At the RPBE//rev-vdW-DF2 level, the reaction Rh(acac)(cod)* → Rh(cyclo[CCH2CH2CHCHCH2CH2CH])(acac)* + H* on Rh(100) (acac: acetylacetonate, cod: 1,5-cyclooctadiene) shows an activation barrier from the adsorbed reactant of 0.21 eV and an energy of the transition state relative to the gas-phase reactant of 0.23 eV.
At the rev-vdW-DF2 level, the reaction Ni(Me-amd)* → Ni* + Me-amd* on Al-terminated NiAl(100) (Me-amd: N,N'-dimethylacetamidinate) (remark: this method missed its lab check; an earlier saddle may be higher) shows an activation barrier from the adsorbed reactant of 0.57 eV.
At the RPBE//rev-vdW-DF2 level, the reaction Ru(acac)2(CO)2* → Ru(CH3C(O)CHC(CH2)O)(acac)(CO)2* + H* on Ru(10-15) precovered with 1.2 acac per nm² (1.69 nm² cell, acac: acetylacetonate) (remark: the reactant is unbound in this method, so this means little) shows an activation barrier from the adsorbed reactant of 0.32 eV.
According to rev-vdW-DF2, the reaction CH2OH* → HCHO* + H* on Si-terminated ZrSi2(021) (axes c < a < b) (remark: this method missed its lab check) has an activation barrier from the adsorbed reactant of 0.74 eV.